{"formula": "Ti5Co6Ni", "sg": "Immm", "xc": "EAM (force field)", "remark": "doubtful: it relaxed to a cell whose proportions differ from the given one's by over 8%; without LO-TO splitting", "top optical phonon [cm⁻¹]": 314}
{"formula": "CdHgGeSiP4", "sg": "I-4", "xc": "GGA-PBEsol", "remark": "doubtful", "mean electron mass [electron masses]": 0.17}
{"formula": "As2Se3", "sg": "C2/m", "case": "Co-on-As substitution (3-fold site), substitution level 1/12", "experiment": "undoped As2Se3 (amorphous): optical gap = 1.7 eV (optical absorption edge)", "xc": "HSE", "theoretical widest gap near the Fermi level [eV]": 1.077, "theoretical gap between filled and empty levels [eV]": 1.077}
{"formula": "CsInBiH", "sg": "P3m1", "xc": "PET-MAD-S 1.6 (machine-learned potential)", "volume [Å³ per atom]": 33.2}
{"formula": "YPd6Al", "sg": "P4/mmm", "case": "neutral antisite Y on the Pd sublattice (next to 8 Pd and 4 Y), 32-site supercell", "xc": "GGA-PBEsol", "density of states within about 0.4 eV of the Fermi level [states/eV per atom]": 0.442}
{"formula": "Ca2Pd9Bi", "sg": "P4/mmm", "case": "Pt-on-Pd substitution (site 1 of 4), substitution level 1/18", "xc": "r2SCAN+SOC", "substitution energy [eV]": 0.32}
{"formula": "InGaAl2N4(010) surface", "sg": "C2/m", "case": "4.5 Å thick", "xc": "r²SCAN", "work function [eV]": 4.59}
{"formula": "HfTi2Ga2", "sg": "P4/mbm", "xc": "GGA-PBEsol", "energy of formation [eV per atom]": -0.47}
{"formula": "Nb8V2Mo(001) surface", "sg": "C2/m", "case": "10.6 Å thick", "xc": "GGA-PBEsol", "density of states within about 0.2 eV of the Fermi level [states/eV per atom]": 1.331}
{"formula": "CdF2", "sg": "P42/mnm", "case": "(110) surface, 10.8 Å film", "experiment": "CdF2 (Fm-3m): ionisation energy = 11.7 eV (photoemission threshold, Ar-sputtered and annealed surface, UPS)", "xc": "BEEF-vdW", "ionization potential [eV]": 8.25}
{"formula": "Sr4CaTe5", "sg": "I4/mmm", "case": "neutral Sr vacancy (site 2 of 2), 30-atom cell", "xc": "r2SCAN+D3(BJ)-ATM", "remark": "doubtful: the moment doesn't fit the electron count, so bands are partly filled on this k-mesh", "net spin moment of the cell [μB]": 1.517, "largest spin moment on one atom [μB]": 0.595}
{"formula": "CuGeO3", "sg": "C2/m", "xc": "r2SCAN+D3(BJ)", "remark": "not the ground state; doubtful", "hole mass (harmonic mean over directions) [m_e]": 2.114}